DFT results

Formula; Symmetry; Case; Method; Result
Al2S2Se; I41md; on the lattice of Ga2S2Se; sX-LDA; calculated electronic band gap 3.41 eV
Pd3Ag; Pm-3m; (001) in-plane biaxial strain of -0.75%; DFT-r2SCAN; "theoretical density 11.55 g/cm³; mean nearest-neighbour distance 2.773 Å; smallest first-neighbour distance of silver 2.773 Å; longest Ag–X distance (X = first-shell neighbor) 2.799 Å; strain along the (001) plane normal 1.065 %"